DFT results

r²SCAN ΔSCF on r²SCAN+rVV10 geometries predicts that an N atom (in H3N2; bonded to H and N, and to Zn of the surface) of the adsorbed product of the step N2H4 → NHNH2* + H* (N2H4 dissociates at a bond to H) on clean (10-10) surface of wurtzite ZnO (coverage 0.75 per nm²) (remark: not checked against measurements; the product may have lower forms) has a core-level N 1s binding-energy shift (relative to N bonded to 2 H and N in gaseous N2H4) of -2.58 eV, an initial-state part of the N 1s shift (relative to N bonded to 2 H and N in gaseous N2H4) of -0.17 eV and a final-state (screening) part of the N 1s shift (relative to N bonded to 2 H and N in gaseous N2H4) of -2.41 eV. HSE06 predicts that a Ga vacancy with added 3 H near the interface of Al2SiO5 on GaN(0001) (3.5 Å into the GaN from interface 1, the Ga face, (0001), of GaN against Al2SiO5) (remark: one site in one model) has a net spin moment (charge state +1) of 1 μB and a largest Hirshfeld spin of one atom, on N (charge state +1) of 0.73 μB. r2SCAN gives an Al vacancy near the interface of pseudomorphic Al0.25Ga0.75N on GaN(0001) (3.5 Å into the Al0.25Ga0.75N from interface 2, the N face, (000-1), of GaN against Al0.25Ga0.75N, at a site bonded to 4 N, Fermi level at the VBM of GaN, against fcc Al) (remark: one site in one model; the defect moves or rebonds away from this site; not checked against measurements) a formation energy (charge +4) of 9.59 eV, a formation energy (charge +3) of 9.10 eV and a formation energy (charge +2) of 9.41 eV. RPBE predicts that Ti diffusion along the Σ7 (21-30)[0001] symmetric tilt grain boundary in hcp Ru (remark: the same calculation in r2SCAN missed its lab check) has an energy of the substitutional Ti above the most stable state of Ti there of 0.00 eV, an energy of the pair of substitutional Ti and a vacancy on Ru sites above the most stable state of Ti there of 1.31 eV and an energy of the Ti interstitial or interstitialcy above the most stable state of Ti there of 1.07 eV. r2SCAN gives Cu on Si's site at the C core of the basal 90° Shockley partial in SiC (P63mc) (4H polytype, Burgers vector 1/3⟨1-100⟩, line along ⟨11-20⟩, glide plane (0001), core structure: glide set, with the single-period reconstruction, one defect per 12.3 Å of line) (remark: this method missed its lab check in Si) a binding energy to the dislocation (positive if they attract, Fermi level at mid-gap, charge 0 at the core and -1 in the bulk) of 1.14 eV, a binding energy to the dislocation (positive if they attract, charge +1) of 1.95 eV, a binding energy to the dislocation (positive if they attract, charge 0) of 1.48 eV, a binding energy to the dislocation (positive if they attract, charge -1) of 1.14 eV and a binding energy to the dislocation (positive if they attract, charge -2) of 0.99 eV. PBEsol ΔSCF on r²SCAN+rVV10 geometries predicts that an N atom (bonded to 2 C and Al; accepting an H bond from O) of intact adsorbed Al(NMe2)3 on Si(100)-(2×1):H,OH with one of each on every dimer and all OH along the same edge of the row (coverage 0.85 per nm²) (remark: not checked against measurements; the surface is metastable, as it has a lower form; at best metastable, as a reacted form is lower) has a core-level N 1s binding-energy shift (relative to N bonded to 2 C and Al in gaseous Al(NMe2)3) of -1.05 eV. rev-vdW-DF2 on r²SCAN+rVV10 geometries predicts that one Ne atom on free-standing monolayer 1H-MoS2 with a vacancy of one Mo and all its six S neighbours (remark: r2SCAN+rVV10 missed its lab check on the few such cases measured) has an adsorption energy (in its physisorption well, negative if bound) of -0.051 eV. r²SCAN+rVV10 gives the reaction O-AlH2(NMe3)* + H2O → O-AlH(OH)(NMe3)* + H2 (co-reactant's ligand exchange; following O-H* + AlH3(NMe3) → O-AlH2(NMe3)* + H2; the grafted Al is bonded to one O of the surface) on OH-terminated α-cristobalite SiO2(101) with 4.9 OH nm⁻² as single silanols (1.63 nm² cell) (remark: not checked against measurements) an adsorption energy before reaction (negative if bound) of -0.79 eV, a reaction energy (from the separated reactants to the separated products) of -1.59 eV, a reaction energy (from the separated reactants to the adsorbed products, before desorption) of -1.66 eV and a desorption energy of the gaseous product of 0.08 eV. r²SCAN+rVV10 gives La,Cl-codoped t-Hf0.5Zr0.5O2 (P42/nmc) with 6.25% La on the cation sublattice and 3.12% Cl on the anion sublattice (stress-free, one quasi-random Hf15Zr15La2O62Cl2 cell) (remark: the tetragonal cell is distorted, and is tetragonal only on average) a density of 7.987 g/cm³ and an effective polar phonon frequency of 245 cm-1. LAK on r²SCAN geometries predicts that a Zn atom (bonded to 4 O; 2.86 Å from the defect) at interstitial H (charge -1; as H on metal; nearest metals Zn at 1.8 Å, Zn at 1.8 Å, Zn at 2.6 Å, Zn at 2.8 Å and Zn at 2.8 Å) in amorphous Ga-Zn oxide (Ga:Zn = 1:5) (remark: such values missed their lab check; a learned potential made the glass; usually not the lowest form at this charge) has a quadrupole coupling C_Q of ⁶⁷Zn of -17.3 MHz. transition-state theory with Eckart tunneling on r²SCAN-D4//ωB97X-D3(BJ) gives the gas-phase ligand exchange WH2Cp2 + SiCl4 = WHClCp2 + SiHCl3 (remark: not checked against measurements) a log10 of the rate constant in cm³ molecule⁻¹ s⁻¹ (100 °C, high-pressure limit) of -35.5, a log10 of the rate constant in cm³ molecule⁻¹ s⁻¹ (200 °C, high-pressure limit) of -31.2, a log10 of the rate constant in cm³ molecule⁻¹ s⁻¹ (300 °C, high-pressure limit) of -28.4 and a log10 of the rate constant in cm³ molecule⁻¹ s⁻¹ (400 °C, high-pressure limit) of -26.4. rev-vdW-DF2 predicts that the band of the Si-N stretch of NH2 bonded to Si (mixed with the motion of the slab's own bonds; 2 modes per cell) at the reacting site after the step N-H* + Ru(EtCp)(dmpd) → N-Ru(EtCp)* + Hdmpd (dmpd = 2,4-dimethylpentadienyl) on β-Si3N4(0001) with NH2 and NH coverages of 6.0 and 6.0 nm⁻² (1.5 nm² cell) (remark: not checked against measurements; the product may have lower forms) has an infrared intensity (per cell, field normal to the surface) of 15 km/mol. LDA predicts that (La, Na) co-doped CaTiO3 perovskite (1 La and 1 Na on Ca sites per 8 f.u.) (lowest arrangement found, stress-free, space group Pm, pseudocubic axes a ≤ b ≤ c, single domain at 0 K and fixed strain) (remark: the same calculation in r2SCAN+rVV10 missed its lab check; the perovskite cell's tilts and polarity may come from its cation order; the cell is polar, so this may be a frozen ferroelectric's response; r2SCAN+rVV10 overestimates undoped CaTiO3's permittivity) has a mean static permittivity of 141, a static permittivity along a of 174, a static permittivity along b of 128 and a static permittivity along c of 120. HSE06 predicts that a Sr-on-Ga substitution in beta-Ga2O3 (No. 12) (on the Ga site with 6 O neighbours at a mean 2.00 Å, net spin 1 μB at charge 0 and 0 μB at charge -1) (remark: the same atoms are lower as another defect; such energies were too low in their lab check) has a vertical emission energy if radiative (electron capture at charge 0) of 1.90 eV and a vertical photoionization energy (electron release from charge -1) of 4.21 eV. HSE06 on r²SCAN geometries predicts that α-phase Ga2O3 (space group R-3c) with 6.25% of the Ga atoms replaced by Ta (2.6×10²¹ cm⁻³) (periodic array of neutral dopants, at the undoped r2SCAN lattice, no spin-orbit coupling) (remark: not checked against measurements; dopant states pin the Fermi level, so the carrier count is an estimate) has a mean energy of the minority-spin Ta d level in the conduction band (above the valence band edge) of 7.96 eV, a bottom of the minority-spin Ta d level in the conduction band (above the valence band edge) of 7.51 eV, a top of the minority-spin Ta d level in the conduction band (above the valence band edge) of 8.44 eV, a filling of the minority-spin Ta d level in the conduction band of 0.0 % and a share on Ta of the minority-spin Ta d level in the conduction band of 53 %. rev-vdW-DF2 predicts that the elementary step SiF2N(CH3)2* → SiFN(CH3)2* + F* on the Si-terminated ZrSi2(021) surface, axes c < a < b (remark: not checked against measurements) has a reaction energy (each species adsorbed separately) of 0.05 eV. r²SCAN+rVV10 gives a bilayer of GaSe-type Ga2SeTe (Se-Ga-Ga-Te from the bottom) on SnSe2 with its upper layer shifted 5/6 of the cell's long diagonal from AbC CbbC stacking (sites lettered from the bottom, anions in capitals, strained to a common lattice, AbC AccA is at 1/3) (remark: not checked against measurements) an energy relative to AbC AccA stacking of 51.25 meV per unit cell, an interlayer spacing between the facing atomic planes of 3.617 Å and an electrostatic potential step (vacuum above minus below) of 394.6 mV. PBE0-D3(BJ)/SMD//B3LYP-D4 predicts that Si–Ge bond cleavage in Si(OH)3-Ge(SiH3)3 (a cluster model of SiGe) by HF in aqueous solution (3 further explicit waters, etchant at 1 mol/L, associative path) (remark: this method missed its lab check) has a Gibbs energy of the product complex relative to the separated reactants (25 °C) of -73.8 kJ/mol. rev-vdW-DF2 gives the reaction Co(Me-amd)2(g) + 4 HCOOH(g) → Co(s) + 4 HCN(g) + 8 CO(g) + 11 H2(g) (Me-amd: N,N'-dimethylacetamidinate) (remark: this method missed its lab check, putting depositions too far uphill) an electronic reaction energy of 16.34 eV, a reaction free energy with each gas at 1 bar (200 °C) of 1.71 eV, a reaction free energy with each gas at 1 bar (300 °C) of -0.73 eV and a reaction free energy with each gas at 1 bar (400 °C) of -3.18 eV. rev-vdW-DF2 with HSE06 band edges predicts that an O interstitial in ordered In0.5Al0.5P (No. 115) (with the pure elements as reservoirs) (remark: a lower state may be missing; not checked against measurements) has a formation energy with Fermi level in mid gap of -2.11 eV and a most stable charge with Fermi level in mid gap of 0.00 e. r²SCAN with HSE06 band edges gives a Pt-on-Al substitution in ordered Sc0.125Al0.875N (No. 8) (an ordered alloy, on the 2a site with 4 N neighbours at a mean 1.91 Å) (remark: spin-orbit coupling matters here, and is left out; less sure for a partly filled d or f shell; a charge may not be stable; an unsure finite-size correction; the carriers may be the host's own; the host's gap may be too narrow) a transition level above valence band (+3/+2) of 0.21 eV and a transition level below conduction band (+3/+2) of 5.14 eV. r²SCAN with HSE06 band edges gives vanadium (V, which isn't a vacancy) on Ta's site in Ta3N5 (Cmcm) (on the 8f site with 6 N neighbours at a mean 2.09 Å, with the pure elements as reservoirs) (remark: not checked against measurements) a formation energy with Fermi level in mid gap of 1.66 eV and a most stable charge with Fermi level in mid gap of 0.00 e. HISS gives the Ge dangling bond backed by Si_2Ge, with added H, in the interface region of SiO2 on a strain-relaxed Si0.5Ge0.5(001) substrate (0.6 Å into the Si0.5Ge0.5 from interface 2) (remark: one site in one model; shallow levels aren't counted; a lower structure may be missing) a stable charge across the gap of Si0.5Ge0.5 of 0.00 e. RPBE+D4 gives W at the coincidence interface of Mo(110) with two sheets of graphene (one solute atom per 1.12 nm², matched at 16:22 surface cells, rotated by 6.2°, graphene strained by -0.1% and -2.6%) (remark: not checked against measurements; an idealized interface, with no sites tried inside the graphene; its dispersion energy is unsure; its electronic state is unsure) a segregation energy from a substitutional site in bulk Mo (negative if bound) (most stable site) of 0.01 eV.